DFT results

formula & symmetry & system & method & remark & result \\
\hline
Br_Ni defect 4.2 Å beneath the Al/Ni-terminated (110) surface of NiAl & - & - & rev-vdW-DF2 & this method missed its lab check on pure metals & substitution energy (Br taken from gaseous HBr minus ½ H2, Ni returned to ferromagnetic solid Ni) 4.73 eV \\
amorphous indium-gallium oxide (1:5 In:Ga) & - & Ga atom (bonded to 4 O; 3.00 Å from the defect) at an O vacancy holding one H (charge -1; as H on metal; the missing O was bonded to 3 Ga; nearest metals Ga at 1.6 Å, In at 1.8 Å, Ga at 2.1 Å, Ga at 3.1 Å and Ga at 3.4 Å) & r2SCAN meta-GGA & such values missed their lab check; a learned potential made the glass; metals trap two of the electrons, and in HSE06 such forms are almost never as stable as charge +1 & quadrupole coupling C_Q of ⁷¹Ga -19.6 MHz; field-gradient asymmetry η 0.37 \\
interstitial O in amorphous InGaZnO4 (cooled at 270 K/ps) & - & at a site where it rests at charge 0 as a peroxide ion, with O bonded to Ga at 2.10 Å, In at 2.19 Å, Ga at 2.28 Å, and O bonded to In at 2.22 Å, In at 2.24 Å, Fermi level at the conduction band minimum, against ½O2 & HSE06 (relaxed in HSE06) & a learned potential made the glass; not checked against measurements, and a related check on crystals missed; one site in one model; includes a lasting rearrangement of the glass & formation energy (charge -1) -0.02 eV; formation energy (charge -2) -1.37 eV \\
atomic F adsorbed on fluorinated rutile TiO2(110), with 5.2 terminal F and 5.2 bridging F per nm² & - & coverage 0.87 per nm² & r²SCAN+rVV10 & the surface is metastable, as it has a lower form; a bond of the surface opens & shortest bond from adsorbate F to surface Ti 1.74 Å \\
the reaction cyclo[C(CH2CH2)CHCHCHCHCH]* → cyclo[C(CHCH2)CHCHCHCHCH]* + H* on Ru(10-15) & - & - & harmonic transition-state theory on RPBE//rev-vdW-DF2 & - & log10 of the forward rate constant in s⁻¹ (200 °C) 8.3; log10 of the forward rate constant in s⁻¹ (300 °C) 9.1; log10 of the forward rate constant in s⁻¹ (400 °C) 9.7; log10 of the backward rate constant in s⁻¹ (300 °C, per site at unit coverages) 3.2 \\
TiN (titanium(III) nitride) & Fm-3m & Fe diffusion via vacancies, on N's site, paired with a vacancy of N & optB86b-vdW on r²SCAN geometries & not checked against measurements; activation energies built on it missed their lab check & migration barrier (in all three dimensions) 2.42 eV; top of the highest hop in which the guest moves (above the lowest guest-vacancy pair) 0.68 eV \\
uncharged aqueous species [Al(OH)3(H2O)2] & - & trigonal bipyramidal, singlet & B3LYP-D4/C-PCM with no outer waters & - & O-H bond length of the most positive H 0.972 Å; zero-point energy 235.2 kJ/mol; coordination number of Al 5 \\
gas-phase dissociation SiF(OMe)⁻ → Si(OMe) + F⁻ & - & - & ωB97M-V//ωB97X-D3(BJ) & not checked against measurements; the ion is at best metastable & dissociation energy at 0 K 3.13 eV \\
second transition state in the aqueous cleavage of the Ga-P bond of GaCl2(H2O)-PH2 (a cluster model of GaP) by acid hydrolysis with H3O⁺ & - & 3 further explicit waters, etchant at 1 mol/L, hydrolysis; at this point: Ga-P breaks & B3LYP-D4/C-PCM & - & Ga-P distance (bond to the leaving group) 3.134 Å; magnitude of the imaginary frequency 77 cm-1 \\
gas-phase dissociation SiF(NMe2)3⁺ → Si(NMe2)3⁺ + F & - & - & ωB97M-V//ωB97X-D3(BJ) & not checked against measurements & dissociation energy at 0 K 4.24 eV \\
antipolar orthorhombic (Pbca) ZrO2 with Dy on 18.8% of the cation sites and compensating vacancies on 4.69% of the O sites & - & stress-free, one quasi-random Zr26Dy6O61 cell & HSE06 on r²SCAN+rVV10 geometries & not checked against measurements; the polar phase is strongly distorted; a more distorted form of the stress-free polar phase is lower; the antipolar phase is strongly distorted; a more distorted form of the stress-free antipolar phase is lower & energy relative to the polar Pca21 phase -8.9 meV per formula unit \\
the gas-phase dissociative ionization e⁻ + SiH(NSi2H6) → Si(NSi2H6)⁺ + H + 2 e⁻ & - & - & CCSD(T)//ωB97X-D3(BJ) & not checked against measurements & thermochemical threshold energy at 0 K 9.52 eV \\
CO2 on the (211) surface of iridium & - & - & detailed balance with unit sticking on optB88-vdW//rev-vdW-DF2 & the same calculation in rev-vdW-DF2 missed its lab check on binding energies & log10 of the desorption rate constant in s⁻¹ (200 °C) 9.3; log10 of the desorption rate constant in s⁻¹ (300 °C) 10.3; log10 of the desorption rate constant in s⁻¹ (400 °C) 11.1 \\
HfO2 (amorphous, 6.7 surface OH per nm²) & - & C atom (bonded to 3 H and C; the higher in binding energy of 2 such) of intact adsorbed iPrOH, coverage 0.84 per nm² & r²SCAN on r²SCAN+rVV10 geometries & one small patch, and a learned potential made the glass & Bader charge of C (ground state) 0.00 e; Bader charge of C (with the core hole, counting its charge) -1.12 e; adsorbate's gain of Bader electrons with the core hole (which overstates the charge transfer) 0.10 \\
gas-phase dissociation S(OH)(OiPr) → S(OiPr) + OH & - & - & B2GP-PLYP-D3(BJ)//ωB97X-D3(BJ) & not checked against measurements & bond dissociation energy at 0 K 2.98 eV \\
pristine Co(0001) & - & ordered monolayer of the amine C4H11N (R-NH2 → RNH2*, R = butyl), 3.81 molecules per nm², 1 per cell & BEEF-vdW on rev-vdW-DF2 geometries & not checked against measurements & reaction energy per molecule (from the uncoated surface and the gas, negative if favourable) -0.56 eV; work function of the uncoated surface 5.13 eV \\